At the r2SCAN+U level, MgNiO2 (P4/mmm) shows a mean on-site force constant Φii of Mg of 185 N/m, a mean on-site force constant Φii of Ni of 211 N/m and a mean on-site force constant Φii of O of 191 N/m. At the r2SCAN level, Ru2ZrSi (Fm-3m) shows a mean on-site force constant Φii of Ru of 223 N/m, a mean on-site force constant Φii of Zr of 281 N/m and a mean on-site force constant Φii of Si of 116 N/m. According to r2SCAN+U, KFe3(SO4)2(OH)6 (R-3m) has a mean on-site force constant Φii of K of 47 N/m, a mean on-site force constant Φii of Fe of 271 N/m, a mean on-site force constant Φii of H of 265 N/m, a mean on-site force constant Φii of S of 1201 N/m and a mean on-site force constant Φii of O of 373 N/m. According to r2SCAN+rVV10, SrBiCuSe3 (P21/m) has a mean on-site force constant Φii of Sr of 62 N/m, a mean on-site force constant Φii of Bi of 91 N/m, a mean on-site force constant Φii of Cu of 43 N/m and a mean on-site force constant Φii of Se of 82 N/m. According to r2SCAN+rVV10, BaSrAuBi (F-43m) has a mean on-site force constant Φii of Ba of 59 N/m, a mean on-site force constant Φii of Sr of 44 N/m, a mean on-site force constant Φii of Au of 13 N/m and a mean on-site force constant Φii of Bi of 66 N/m. At the r2SCAN level, half-Heusler ZrNiBi shows a mean on-site force constant Φii of Zr of 112 N/m, a mean on-site force constant Φii of Ni of 83 N/m and a mean on-site force constant Φii of Bi of 143 N/m. According to r2SCAN, LiIO3 (P63) has a mean on-site force constant Φii of Li of 49 N/m, a mean on-site force constant Φii of I of 643 N/m and a mean on-site force constant Φii of O of 221 N/m. At the r2SCAN+rVV10 level, NbSbF10 (P-1) shows a mean on-site force constant Φii of Nb of 757 N/m, a mean on-site force constant Φii of Sb of 810 N/m and a mean on-site force constant Φii of F of 178 N/m. At the r2SCAN+rVV10 level, C4H2N3O4Rb (P21/c) shows a mean on-site force constant Φii of Rb of 35 N/m, a mean on-site force constant Φii of C of 836 N/m, a mean on-site force constant Φii of O of 454 N/m, a mean on-site force constant Φii of N of 680 N/m and a mean on-site force constant Φii of H of 194 N/m. At the r2SCAN level, CuMg4O5 (C2/m) shows a mean on-site force constant Φii of Cu of 190 N/m, a mean on-site force constant Φii of Mg of 187 N/m and a mean on-site force constant Φii of O of 190 N/m. According to r2SCAN, Ba2DySbO6 (Fm-3m) has a mean on-site force constant Φii of Ba of 89 N/m, a mean on-site force constant Φii of Dy of 276 N/m, a mean on-site force constant Φii of Sb of 588 N/m and a mean on-site force constant Φii of O of 179 N/m. At the r2SCAN level, BaMn2AsP (I4mm) shows a mean on-site force constant Φii of Ba of 47 N/m, a mean on-site force constant Φii of Mn of 116 N/m, a mean on-site force constant Φii of As of 118 N/m and a mean on-site force constant Φii of P of 115 N/m. According to r2SCAN, CaAg2Ge2 (I4/mmm) has a mean on-site force constant Φii of Ca of 47 N/m, a mean on-site force constant Φii of Ag of 66 N/m and a mean on-site force constant Φii of Ge of 117 N/m. At the r2SCAN+U level, Ca2MnTiO6 (P21/c) shows a mean on-site force constant Φii of Ca of 123 N/m, a mean on-site force constant Φii of Mn of 438 N/m, a mean on-site force constant Φii of Ti of 317 N/m and a mean on-site force constant Φii of O of 198 N/m. According to r2SCAN+rVV10, CuC6O4N8H4 (P-1) has a mean on-site force constant Φii of Cu of 198 N/m, a mean on-site force constant Φii of C of 861 N/m, a mean on-site force constant Φii of O of 390 N/m, a mean on-site force constant Φii of N of 681 N/m and a mean on-site force constant Φii of H of 235 N/m. At the r2SCAN+U level, NiAl2GeO6 (R3) shows a mean on-site force constant Φii of Ni of 240 N/m, a mean on-site force constant Φii of Al of 308 N/m, a mean on-site force constant Φii of Ge of 457 N/m and a mean on-site force constant Φii of O of 280 N/m. According to r2SCAN+rVV10, C4H14F2N2O10P2U2 (P-1) has a mean on-site force constant Φii of N of 914 N/m, a mean on-site force constant Φii of H of 230 N/m, a mean on-site force constant Φii of U of 776 N/m, a mean on-site force constant Φii of C of 849 N/m, a mean on-site force constant Φii of P of 948 N/m and a mean on-site force constant Φii of O of 298 N/m. At the r2SCAN level, Er2B2O5Cl2 (Pbam) shows a mean on-site force constant Φii of Er of 238 N/m, a mean on-site force constant Φii of B of 640 N/m, a mean on-site force constant Φii of O of 366 N/m and a mean on-site force constant Φii of Cl of 60 N/m. According to r2SCAN, Ca3(BH4)3(BO3) (Cmc21) has a mean on-site force constant Φii of Ca of 101 N/m, a mean on-site force constant Φii of H of 144 N/m, a mean on-site force constant Φii of B of 540 N/m and a mean on-site force constant Φii of O of 308 N/m. At the r2SCAN+rVV10 level, LiTl2CuSe4 (I-4) shows a mean on-site force constant Φii of Li of 48 N/m, a mean on-site force constant Φii of Tl of 108 N/m, a mean on-site force constant Φii of Cu of 69 N/m and a mean on-site force constant Φii of Se of 106 N/m. At the r2SCAN+rVV10 level, Ag2MgGeTe4 (I-42m) shows a mean on-site force constant Φii of Ag of 57 N/m, a mean on-site force constant Φii of Mg of 68 N/m, a mean on-site force constant Φii of Ge of 153 N/m and a mean on-site force constant Φii of Te of 108 N/m. According to r2SCAN+rVV10, ZnIn2Se4 (P-42m) has a mean on-site force constant Φii of Zn of 94 N/m, a mean on-site force constant Φii of In of 144 N/m and a mean on-site force constant Φii of Se of 121 N/m. At the r2SCAN level, Na3GaF6 (P21/c) shows a mean on-site force constant Φii of Na of 59 N/m, a mean on-site force constant Φii of Ga of 391 N/m and a mean on-site force constant Φii of F of 116 N/m. According to r2SCAN+rVV10, Ba6Te2Se3S (C2/m) has a mean on-site force constant Φii of Ba of 65 N/m, a mean on-site force constant Φii of Te of 68 N/m, a mean on-site force constant Φii of Se of 56 N/m and a mean on-site force constant Φii of S of 44 N/m. According to r2SCAN, MnAlSi (I4mm) has a mean on-site force constant Φii of Mn of 287 N/m, a mean on-site force constant Φii of Al of 196 N/m and a mean on-site force constant Φii of Si of 205 N/m. At the r2SCAN level, ThSi2-type YSi2 (I41/amd) shows a mean on-site force constant Φii of Y of 84 N/m and a mean on-site force constant Φii of Si of 132 N/m. At the r2SCAN level, CuSeO4 (P-1) shows a mean on-site force constant Φii of Cu of 223 N/m, a mean on-site force constant Φii of Se of 878 N/m and a mean on-site force constant Φii of O of 266 N/m. At the r2SCAN+U level, LaMoO4 (Cmcm) shows a mean on-site force constant Φii of La of 179 N/m, a mean on-site force constant Φii of Mo of 620 N/m and a mean on-site force constant Φii of O of 199 N/m. At the r2SCAN level, Bi2(SeO3)2(SeO4) (C2/c) shows a mean on-site force constant Φii of Bi of 173 N/m, a mean on-site force constant Φii of Se of 645 N/m and a mean on-site force constant Φii of O of 223 N/m. According to r2SCAN, La2ThS5 (Pnma) has a mean on-site force constant Φii of La of 105 N/m, a mean on-site force constant Φii of Th of 192 N/m and a mean on-site force constant Φii of S of 97 N/m. According to r2SCAN, Ba3Si6O9N4 (P3) has a mean on-site force constant Φii of Ba of 95 N/m, a mean on-site force constant Φii of Si of 670 N/m, a mean on-site force constant Φii of O of 298 N/m and a mean on-site force constant Φii of N of 454 N/m. According to r2SCAN+rVV10, Rb2PrCl5 (Pnma) has a mean on-site force constant Φii of Rb of 36 N/m, a mean on-site force constant Φii of Pr of 150 N/m and a mean on-site force constant Φii of Cl of 55 N/m.